Computed values

We ran DFT-LDA on the (001) facet of GaIn5Mg4 in P-1, triclinic (13.5 Å film) and found that its work function is 4.04 eV.
When the (110) surface of CdGeN2 in I-42d (8.6 Å film) is calculated with PBEsol+D3(BJ), the calculated smallest direct gap is 1.035 eV.
When the (110) facet of AlAuCaMg in C2/m, monoclinic (8.1 Å film) is calculated with DFT (PBEsol), the calculated band gap is 0.00 eV.
We ran r2SCAN meta-GGA on the (11-20) facet of AlSr in R-3m, rhombohedral (6.7 Å film) and found that its surface energy is 0.70 J/m2.